Computed values

Q: What does HSE give for O2Sr in Pnma?
A: The theoretical smallest direct gap is 4.750 eV.